Simulation summary

1. RbK2ZnCl5 (I4/mcm): r2SCAN+rVV10 electron mass m* in the basal (ab) plane 0.50 m_0, me* along c 0.46 m_0
2. Ba4Rh2CuZn (P-6m2): r2SCAN+rVV10 abs(CQ) for Zn 24.8 MHz, highest Zn NQR frequency 7.45 MHz
3. Sr2PdAu3Sb4 (P-4m2): r2SCAN+rVV10 abs(CQ) for Pd 14.1 MHz, highest Pd NQR frequency 4.24 MHz
4. GaTa4Te6Se2 (Imm2): r2SCAN+rVV10 n(Ga 4s) per atom summed over filled states 1.2, normalized first moment of the occupied Ga 4s projected density of states about the VBM -7.61 eV, n(Ga 4p) per atom summed over filled states 1.9, n(Ta 5d) per atom summed over filled states 4.0, normalized first moment of the occupied Ta 5d projected density of states about the VBM -2.52 eV, n(Te 5s) per atom summed over filled states 1.7
5. Sc2Ti4O9 (Cc): DFT-HSE06 theoretical minimum vertical gap between the valence and conduction bands 2.18 eV
6. In4SnBi4 (I4/m): r2SCAN+rVV10 orbital-resolved DOS at EF for In 5s (eV⁻¹ per In atom) 0.15, orbital-resolved DOS at EF for In 5p (eV⁻¹ per In atom) 0.27, orbital-resolved DOS at EF for Sn 5s (eV⁻¹ per Sn atom) 0.10, orbital-resolved DOS at EF for Sn 5p (eV⁻¹ per Sn atom) 0.34, orbital-resolved DOS at EF for Bi 6s (eV⁻¹ per Bi atom) 0.032, orbital-resolved DOS at EF for Bi 6p (eV⁻¹ per Bi atom) 0.67
7. Sr2NiRhIn4 (Amm2): DFT-r2SCAN bandwidth of hyperbolic dispersion 0.00 eV, average interband dielectric loss factor ε″ over the 800–2500 nm band 32
8. rock-salt CeN: DFT-r2SCAN total magnetic moment per atom 0.34 μB per atom
9. AlZr4N3 (P6_3/mmc): DFT-r2SCAN small-sphere absorption in water over the 400–700 nm range 20 μm²/μm³, small-sphere absorption in water over the 700–1350 nm range 3.9 μm²/μm³
10. BaAg5Sn2 (Immm): DFT-r2SCAN interband imaginary permittivity ε″ at 3 eV 7.2, interband imaginary permittivity ε″ at 5 eV 6.0
11. SrIr2Si2 (Fddd): DFT-HSE06 theoretical energy gap 0.00 eV
12. CuSn2Sb3 (Cc): DFT-HSE06 theoretical energy gap 0.00 eV
13. ScMoMn4 (F-43m): DFT-r2SCAN DOS at the Fermi level 0.95 per eV per atom
14. CrSbTe3 (Pnma): r2SCAN+rVV10 shifted to the HSE06 gap na(589 nm) 4.12, RI at 589 nm (along b) 4.46, n (E ∥ c, λ = 589 nm) 4.80
15. Lu3Tl5 (Cmcm): DFT-r2SCAN free-carrier plasma energy without interband screening 3.82 eV, lowest bare plasma energy over all polarisations 3.66 eV, lowest plasmon energy ħω_pl 11.34 eV, LSPR quality factor −ε′/ε″ (λ = 633 nm) 0.46, solar absorptance of an opaque sample 33 %, T_vis of a 10 nm film 21 %
16. Sr(ClO4)2·4H2O (P-1): r2SCAN + SOC spin-splitting energy ΔE (VB) 0.00 meV, valence-band spin-splitting constant 0.00 eV Å, spin-orbit-induced spin splitting in the conduction band 0.00 meV, CB spin-splitting coefficient α 0.00 eV Å
17. TaRhB3 (Cmcm): DFT-r2SCAN shear modulus G 178 GPa, modulus of elasticity in tension 450 GPa, Poisson's ratio 0.26, crystal density 11.2 g/cm3, incompressibility K 316 GPa, universal anisotropy 0.05
18. HoN (Fm-3m): DFT-r2SCAN n(Ho 5d) per atom summed over filled states 1.4, normalized first moment of the occupied Ho 5d projected density of states about the VBM -2.11 eV, n(N 2p) per atom summed over filled states 4.1, normalized first moment of the occupied N 2p projected density of states about the VBM -1.91 eV
19. Rh2MnSi (Fm-3m): DFT-r2SCAN orbital-resolved DOS at EF for Rh 4d (eV⁻¹ per Rh atom) 0.29, orbital-resolved DOS at EF for Mn 3d (eV⁻¹ per Mn atom) 0.095, orbital-resolved DOS at EF for Si 3p (eV⁻¹ per Si atom) 0.24
20. Cs3GdSb2O6 (P-3m1): DFT-r2SCAN magnitude of the Gd spin magnetic moment with spin-orbit coupling 6.84 μ_B, net μ_spin (SOC) 6.97 μB per formula unit
21. V4W5Mo (C2/m): DFT-r2SCAN lightness (L*) 80, color coordinate a* 1, b* 2, C* 2
22. Ra2FeNpO6 (I4/mmm): r2SCAN+U electron band mass 6.70 m_0
23. La3B2N3 (P2/m): DFT-r2SCAN shear modulus G 68.6 GPa, modulus of elasticity in tension 170 GPa, Poisson's ratio 0.24, crystal density 6.31 g/cm3, incompressibility K 105 GPa, universal anisotropy 0.76
24. Ba2TeSe5 (Cm): r2SCAN+rVV10 energy above hull (E_hull) 30 meV per atom, cohesive energy (E_coh) 3.79 eV atom⁻¹, crystal density 5.37 g/cm3, formation energy E_f calculated with spin–orbit coupling (SOC) -1.230 eV atom⁻¹
25. GaV3O8 (Cm): r2SCAN+U density of states effective mass for electrons 6.6 m_0, effective density of states for electrons at room temperature 4.3e+20 cm⁻³, energy separation to the next conduction band of the same spin 0.07 eV, energy of the opposite-spin conduction band minimum above the CBM 0.27 eV, hole effective mass 3.4 m_0, mh* (DOS) 2.2 m_0
26. SrRh2Sb2 (I4/mmm): DFT-r2SCAN orbital-resolved DOS at EF for Sr 4d (eV⁻¹ per Sr atom) 0.43, orbital-resolved DOS at EF for Rh 4d (eV⁻¹ per Rh atom) 0.87, orbital-resolved DOS at EF for Sb 5s (eV⁻¹ per Sb atom) 0.037, orbital-resolved DOS at EF for Sb 5p (eV⁻¹ per Sb atom) 0.37
27. Ba2La4Bi3N2 (I4/mmm): r2SCAN+rVV10 small-sphere absorption in water over the 400–700 nm range 9.0 μm²/μm³, small-sphere absorption in water over the 700–1350 nm range 3.2 μm²/μm³
28. Na2Ga2Te3Se (C2): r2SCAN+rVV10 mh* (6° from a*) 0.32 m_0, effective mass of holes at 6° to the c-axis 0.84 m_0, hole effective mass along [010] 0.91 m_0
29. Pd12Au3Ge (P4/mmm): DFT-r2SCAN shear modulus G 39.2 GPa, modulus of elasticity in tension 110 GPa, Poisson's ratio 0.40, crystal density 13.1 g/cm3, incompressibility K 176 GPa, universal anisotropy 1.8
30. La5As2O10Br (C2/m): DFT-r2SCAN average La Bader charge 2.16 e, average As Bader charge 1.70 e, average O Bader charge -1.34 e, average Br Bader charge -0.77 e
31. RaV12S16 (Cm): DFT-r2SCAN volume per atom 18.2 Å3/atom
32. AgP3S6 (P2/c): r2SCAN+rVV10 n(Ag 4d) per atom summed over filled states 9.9, normalized first moment of the occupied Ag 4d projected density of states about the VBM -2.93 eV, n(P 3p) per atom summed over filled states 2.9, n(S 3p) per atom summed over filled states 4.4, normalized first moment of the occupied S 3p projected density of states about the VBM -3.11 eV